Calculated properties

crystal	space group	system	method	remark	static dielectric constant ε0	experiment
Sr2Cu2MgO2Se2	I4/mmm	-	r2SCAN+D3(BJ)-ATM	-	14.4	-
zirconia	C2/m	-	PBEsol	-	16.5	ZrO2 (phase not stated): static permittivity = 24
NaB2NbO6	R-3	-	r2SCAN+D3(BJ)-ATM	-	12.6	-
K2CdSnS4	I-42m	+1% (110) biaxial strain	PBEsol	-	9.4	-
BeCd3S2Te2	Fmm2	-	r2SCAN	doubtful	10.5	-
BeZn5S4Te2	Cm	-	r2SCAN	-	9.6	-
lithium hexahydridoplatinate(IV)	Fm-3m	+3.6% (001) biaxial strain	PBEsol	-	12.6	-
MgCu2SiSe4	Pmn21	-1.2% uniaxial strain along [010]	PBEsol	doubtful	10.3	-
Ca3Al2GaSi2NbO14	C2	-	r2SCAN	-	17.2	-
Rb3AuSeS	R3c	cell parameters taken from K3AuSeS	r2SCAN	-	5.5	-
AgAl3As2Te2	P-4m2	+0.8% (100) biaxial strain	r2SCAN	doubtful	10.0	-
Sr2CdO2ClBr	I4mm	cell parameters taken from Sr2ZnO2ClBr	PBEsol	-	14.4	-